Simulation summary

r²SCAN gives B6P in R-3m an average volume per atom of 8.7 Å³/atom.